Calculations on triclinic CrMoN6W4 [P1, triclinic] with hybrid DFT (HSE06) yield a net spin moment of 0.28 μ_B/atom.

Calculations on rhombohedral Fe2O6ScTi [R3, rhombohedral] with DFT (r2SCAN) (remark: not the ground state) yield a net spin moment of 0.90 μ_B/atom.

Calculations on the (001) surface of β-FeB [Pnma] (5.9 Å film) with DFT-PBEsol yield a net spin moment of 0.87 μ_B/atom.

With DFT-PBE, we obtain for the half-Heusler CoMnSb (110) surface [F-43m, cubic] (4.1 Å film) a net spin moment of 1.01 μ_B/atom.

With DFT-PBE, we obtain for the (0001) surface of ilmenite-type MnNiO3 [R-3] (18.2 Å film) (remark: not the ground state; doubtful) a net spin moment of 0.80 μ_B/atom.

Calculations on an atomically thin sheet of monoclinic S4SnV [P2/m, monoclinic] (1 layer) with PBE+D3(BJ) yield a net spin moment of 0.13 μ_B/atom.

With rev-vdW-DF2, we obtain for orthorhombic MnO4V [Cmmm, orthorhombic] a net spin moment of 0.53 μ_B/atom.

Calculations on the (11-20) surface of MnFePtNi [R3m] (5.3 Å film) with DFT-PBEsol (remark: not the ground state) yield a net spin moment of 1.83 μ_B/atom.